Formula & System & Theory & Remark & Result \\
\hline
clean Ru(0001) & surface Ru atom (bonded to 9 Ru, and to Cl of the adsorbate; level with the adsorbate-free surface's top heavy atom; one of 8 alike) beside reacted MoOCl4 (split into ClMoO (on Ru) and 3 × Cl (on Ru)), surface coverage 0.99 nm⁻² & PBEsol ΔSCF on r2SCAN+rVV10 geometries & its lab check passed, but had no case like this; other products may be lower & Fermi-referenced Ru 3d5/2 XPS binding energy calibrated to a single measured peak 279.73 eV; ruthenium 3d5/2 core-electron binding energy shift (ΔCEBE) from the same level in the substrate -0.27 eV \\
clean RuAl(110) slab & surface Ru atom (bonded to 6 Al and 4 Ru, and to Br of the adsorbate; 0.1 Å above the adsorbate-free surface's top heavy atom; one of 2 alike) beside adsorbed atomic Br, surface coverage 1.00 nm⁻² & PBEsol ΔSCF on r2SCAN+rVV10 geometries & its lab check passed, but had no case like this; its calibration, in a metal, may not carry over & Fermi-referenced Ru 3d5/2 XPS binding energy calibrated to a single measured peak 278.75 eV \\